Compound & Space group & Case & Functional & Remark & Result & experiment \\
\hline
hcp copper(0001) surface & - & 4.1 Å thick layer & r2SCAN & - & density of states within about 0.2 eV of the Fermi level 0.337 states/eV per atom & - \\
ordered In$_{0.5}$Ga$_{0.5}$Sb & Cm & - & MACE-MPA-0 (machine-learned potential) & - & shear modulus (Hill average) 16.19 GPa; Young's modulus (Hill average) 42.83 GPa & - \\
cesium cadmium bromide (CsCdBr$_{3}$) & P6$_{3}$/mmc & Sb substitutional on Cd (Sb$_{\mathrm{Cd}}$), site fraction 1/6 & PBEsol & - & lattice constant a 7.631 Å; lattice constant c 6.811 Å; mean distance from the doped site to its 6 nearest neighbours 2.908 Å; change in volume per atom 1.890 % & - \\
In$_{2}$GaPAs$_{2}$(100) surface & Imm2 & 4.2 Å thick layer & PW91 & - & electron affinity 3.67 eV & - \\
Fe$_{3}$Co$_{2}$Pd & Cmmm & - & MACE-MPA-0 (machine-learned potential) & doubtful: it relaxed to a cell whose proportions differ from the given one's by over 8% & lowest optical phonon at the zone centre (negative if imaginary) 78.20 cm⁻¹ & - \\
ordered TiSi$_{0.5}$Ge$_{0.5}$ & Pmmm & - & r2SCAN+rVV10 & - & energy of formation -0.52 eV/atom & - \\
Cd$_{4}$Se$_{2}$STe & Pm & - & LDA & - & energy of formation -0.51 eV/atom & - \\
ordered Sn$_{0.125}$Ge$_{0.875}$ & Pmm2 & Sb substitutional on Sn (Sb$_{\mathrm{Sn}}$), site fraction 1/4 & LAK & doubtful: it includes the strain energy of another functional's geometry & substitution energy 0.60 eV & - \\
GaAlSe$_{3}$(010) surface & Cm & 5.7 Å thick layer & PET-MAD-S 1.6+D3(BJ) (machine-learned potential) & - & surface energy 0.30 J/m2 & - \\
TiCoGe$_{2}$Si$_{2}$ & R3m & neutral Ti self-interstitial (Ti$_{\mathrm{i}}$), vs. pure elements, 24 atoms/cell & PBE & - & defect formation energy 0.40 eV & - \\
θ-TaN & P-6m2 & (11-20) surface, 7.3 Å film & PBEsol & - & work function 4.48 eV & TaN (phase not stated): work function 4.3 eV (film, approximate, gate metal) \\
boron nitride (BN) & P-6m2 & C substitutional on N (C$_{\mathrm{N}}$) (site 1 of 2), site fraction 1/18 & rev-vdW-DF2 & - & lattice constant a 2.522 Å; lattice constant c 6.456 Å; mean distance from the doped site to its 3 nearest neighbours 1.506 Å; change in volume per atom 0.495 % & - \\
YSc$_{5}$N$_{6}$ & C2/m & - & PBE & - & mean distance from Sc to its 6 nearest neighbours 2.280 Å & - \\
lanthanum yttrium oxide (LaYO$_{3}$) & C2/m & - & LDA & - & lattice constant a 13.24 Å; lattice constant b 3.729 Å; lattice constant c 6.555 Å; density 6.491 g/cm³; mean distance to the nearest neighbour 2.260 Å; β of the conventional cell 119.3 ° & - \\
ordered GaSe$_{0.5}$S$_{0.5}$ & P-6m2 & - & PET-OMat-S+D3(BJ) (machine-learned potential) & - & elastic constant C44 10.46 GPa; Poisson's ratio (Hill average) 0.226 & - \\
Sb$_{2}$STe$_{2}$ & R3m & two-dimensional structure, 2-layer & PBE+D3(BJ) & - & mean distance to the nearest neighbour 2.899 Å; height between the outermost atoms 16.84 Å; mean spacing of the layers 9.699 Å & - \\